Simulation summary

According to r2SCAN, monoclinic Al2AuLa8 (C2/m) has a permittivity at 633 nm (ε1) of -9.9 and a permittivity at 633 nm (ε2) of 25.
At the r2SCAN+rVV10 level, KGaBr3 (P21/m) shows a mean Bader basin volume (K) of 22.2 Å³, a mean Bader basin volume (Ga) of 16.7 Å³ and a mean Bader basin volume (Br) of 42.7 Å³.
At the r2SCAN level, orthorhombic BiPd2Sn (Pbcm) shows an interband ε2 (0.5 eV) of 116, an interband ε2 (0.75 eV) of 78, an interband ε2 (1 eV) of 49, an interband ε2 (1.25 eV) of 34, an interband ε2 (1.5 eV) of 24 and an interband ε2 (2 eV) of 12.
At the HSE06 level, GaNb4Te8 (R3m) shows a theoretical least direct gap of 0.84 eV.